Calculated properties

According to DFT (PBEsol), a (100)-oriented CaFe2SiP surface [I4mm, no. 107] (7.7 Å thick layer) has a ⟨dNN⟩ of 2.348 Å, a slab thickness d between the centres of the outermost atoms of 5.971 Å and a shortest interatomic distance d_min of 2.153 Å. At the DFT (PBEsol) level, a (11-20)-oriented Ge3Si6C surface [R3m, no. 160] (3.7 Å thick layer) shows a ⟨dNN⟩ of 2.184 Å, a slab thickness d between the centres of the outermost atoms of 2.809 Å and a shortest interatomic distance d_min of 1.828 Å. At the r2SCAN meta-GGA level, a (110)-oriented TiMoN surface [I4_1md, no. 109] (7.4 Å thick layer) shows a ⟨dNN⟩ of 1.988 Å, a slab thickness d between the centres of the outermost atoms of 6.031 Å and a shortest interatomic distance d_min of 1.852 Å. At the r2SCAN meta-GGA level, a (110)-oriented Cs3BP2 surface [C2/c, no. 15] (19.8 Å thick layer) shows a ⟨dNN⟩ of 2.606 Å, a slab thickness d between the centres of the outermost atoms of 18.27 Å and a shortest interatomic distance d_min of 1.765 Å. At the HSE06 hybrid DFT level, a (100)-oriented Ca2CdAsSb surface [Cmc2_1, no. 36] (8.8 Å thick layer) shows a ⟨dNN⟩ of 2.803 Å, a slab thickness d between the centres of the outermost atoms of 7.178 Å and a shortest interatomic distance d_min of 2.679 Å. At the HSE06 hybrid DFT level, a (100)-oriented CuTa2O6 surface [P-1, no. 2] (7.3 Å thick layer) (remark: not the ground state) shows a ⟨dNN⟩ of 1.856 Å, a slab thickness d between the centres of the outermost atoms of 5.880 Å and a shortest interatomic distance d_min of 1.793 Å. At the DFT (PBEsol) level, the (100) surface of SrVCoP2 [I-4m2] (5.7 Å film) shows a ⟨dNN⟩ of 2.398 Å, a slab thickness d between the centres of the outermost atoms of 4.362 Å and a shortest interatomic distance d_min of 2.145 Å. According to r2SCAN meta-GGA, a (11-20)-oriented RbWCl6 surface [R-3m, no. 166] (4.7 Å thick layer) has a ⟨dNN⟩ of 2.473 Å, a slab thickness d between the centres of the outermost atoms of 3.283 Å and a shortest interatomic distance d_min of 2.325 Å. According to DFT (PBEsol), a slab model of the (0001) surface of Ti4In3 (film thickness ca. 12 Å, {0001} surface in the underlying hexagonal setting, Mg substitution at the outermost In positions) has a ⟨dNN⟩ of 2.819 Å, a thickness between the outermost atoms of 9.764 Å and a distance from a substituted site to the nearest host atom in the film of 2.961 Å. At the r2SCAN meta-GGA level, a (001)-oriented SrZnGa2 surface [Cmcm, no. 63] (6.7 Å thick layer) shows a ⟨dNN⟩ of 2.812 Å, a slab thickness d between the centres of the outermost atoms of 5.171 Å and a shortest interatomic distance d_min of 2.668 Å. At the r2SCAN meta-GGA level, a (10-10)-oriented Zr2V3Ru surface [P6_3/mmc, no. 194] (4.5 Å thick layer) shows a ⟨dNN⟩ of 2.547 Å, a slab thickness d between the centres of the outermost atoms of 2.906 Å and a shortest interatomic distance d_min of 2.377 Å. At the r2SCAN meta-GGA level, the (100) surface of Ca2CuO2Cl2 [I4/mmm] (9.6 Å film) shows a ⟨dNN⟩ of 2.294 Å, a slab thickness d between the centres of the outermost atoms of 7.825 Å and a shortest interatomic distance d_min of 1.908 Å. At the r2SCAN meta-GGA level, a (11-20)-oriented BaHfAs2 surface [R-3m, no. 166] (10.0 Å thick layer) shows a ⟨dNN⟩ of 2.803 Å, a slab thickness d between the centres of the outermost atoms of 8.830 Å and a shortest interatomic distance d_min of 2.569 Å. According to DFT (PBEsol), a (010)-oriented PbCuF4 surface [C2/m, no. 12] (5.7 Å thick layer) has a ⟨dNN⟩ of 1.973 Å, a slab thickness d between the centres of the outermost atoms of 4.729 Å and a shortest interatomic distance d_min of 1.860 Å. At the r2SCAN meta-GGA level, a (100)-oriented Cs2VCl4Br2 surface [I4/mmm, no. 139] (11.0 Å thick layer) shows a ⟨dNN⟩ of 2.639 Å, a slab thickness d between the centres of the outermost atoms of 10.73 Å and a shortest interatomic distance d_min of 2.272 Å. At the HSE06 hybrid DFT level, a (11-20)-oriented CdAlSbSe surface [R3m, no. 160] (10.8 Å thick layer) shows a ⟨dNN⟩ of 2.528 Å, a slab thickness d between the centres of the outermost atoms of 9.307 Å and a shortest interatomic distance d_min of 2.356 Å. At the r2SCAN meta-GGA level, a (101)-oriented CaMg2Cu4 surface [I4/mcm, no. 140] (11.1 Å thick layer) shows a ⟨dNN⟩ of 2.553 Å, a slab thickness d between the centres of the outermost atoms of 10.23 Å and a shortest interatomic distance d_min of 2.353 Å. According to r2SCAN meta-GGA, a (110)-oriented TiRu2Pt2Al3 surface [P4mm, no. 99] (8.7 Å thick layer) has a ⟨dNN⟩ of 2.535 Å, a slab thickness d between the centres of the outermost atoms of 6.714 Å and a shortest interatomic distance d_min of 2.410 Å. According to r2SCAN meta-GGA, the (100) surface of ScRu2P2 [I4/mmm] (4.0 Å film) has a ⟨dNN⟩ of 2.334 Å, a slab thickness d between the centres of the outermost atoms of 2.279 Å and a shortest interatomic distance d_min of 2.261 Å. At the DFT (PBEsol) level, a (100)-oriented FePdNi4 surface [C2/m, no. 12] (7.5 Å thick layer) shows a ⟨dNN⟩ of 2.415 Å, a slab thickness d between the centres of the outermost atoms of 6.096 Å and a shortest interatomic distance d_min of 2.357 Å. According to DFT (PBEsol), a (001) film of BaNiSi (about 8 Å thick (on the ordered crystal's own axes), with Ga for the outermost Si) has a ⟨dNN⟩ of 2.558 Å, a thickness between the outermost atoms of 6.507 Å and a distance from a substituted site to the nearest host atom in the film of 2.301 Å. According to HSE06 hybrid DFT, a (110)-oriented Mg2V2O7 surface [C2/m, no. 12] (15.1 Å thick layer) has a ⟨dNN⟩ of 1.755 Å, a slab thickness d between the centres of the outermost atoms of 14.52 Å and a shortest interatomic distance d_min of 1.672 Å. At the HSE06 hybrid DFT level, a (110)-oriented BeZnS2 surface [I-42d, no. 122] (3.6 Å thick layer) shows a ⟨dNN⟩ of 2.071 Å, a slab thickness d between the centres of the outermost atoms of 2.373 Å and a shortest interatomic distance d_min of 2.002 Å. At the HSE06 hybrid DFT level, the (11-20) surface of InGaAl3Sb5 [R3m] (6.6 Å film) shows a ⟨dNN⟩ of 2.673 Å, a slab thickness d between the centres of the outermost atoms of 5.224 Å and a shortest interatomic distance d_min of 2.640 Å.